Calculated properties

Si2Te5 in C2/m was studied in PET-MAD-S 1.6 (machine-learned potential), where its energy of formation equals 0.07 eV/atom.

Within MS-B86bl, Ag in Fm-3m (-1.5% biaxial strain in the (110) plane) is found to have a density of states within about 0.2 eV of the Fermi level of 0.260 states/eV per atom, a mean Fermi velocity of 14.38 10⁵ m/s and a mean in-plane stress, positive in tension of -2.641 GPa.

Ba4SnBr10 in I4/m was studied in HSE, where its lattice constant a equals 12.06 Å, its lattice constant c equals 7.637 Å, its density equals 4.384 g/cm³ and its mean distance to the nearest neighbour equals 3.250 Å.

AuVS2 in R-3m (at 20 GPa) was studied in AM05, where its density of states within about 0.2 eV of the Fermi level equals 0.368 states/eV per atom and its mean Fermi velocity equals 4.123 10⁵ m/s.

C8H8O2Te2 in P-1 was studied in HSE06+D3, where its lattice constant a equals 4.087 Å, its lattice constant b equals 5.922 Å, its lattice constant c equals 10.52 Å, its density equals 2.619 g/cm³, its mean distance to the nearest neighbour equals 1.240 Å and its shortest distance from Te to its first shell of neighbours equals 2.065 Å.

Sr2PdH4 in I4/mmm was studied in HSE, where its energy of formation equals -0.62 eV/atom.

PbSnS2 in Amm2 (under biaxial strain of +1% in the (001) plane, other dimensions fixed) was studied in RS-DDH, where its theoretical smallest direct gap equals 1.147 eV.

Y2ScAlO6 in R-3 (-1.6% uniaxial strain along [0001]) was studied in GGA-PBEsol, where its volume equals 11.1 Å³/atom.

Within r2SCAN+D3(BJ), Nb3Te2 in I4/mmm (+0.75% uniaxial strain along [110]) is found to have a density of states within about 0.2 eV of the Fermi level of 0.467 states/eV per atom, an energy relative to the unstrained cell of 0.751 meV/atom and a uniaxial stress, positive in tension of 1.537 GPa.

Within MS2, Ca5Bi2O2 in P4/mmm (+3.6% biaxial strain in the (001) plane) is found to have a theoretical band gap of 0.98 eV.

InAl7As7P in Cm (+1.5% equibiaxial strain in (100)) was studied in r²SCAN, where its longest distance from P to its first shell of neighbours equals 2.561 Å and its strain normal to the (100) plane equals -0.729 %.

Within r²SCAN, La3Rh4Sn4 in Immm (in the unit cell of La3Rh4Ge4) is found to have a mean distance to the nearest neighbour of 2.668 Å and a mean distance from the Sn site to its first shell of neighbours of 2.498 Å.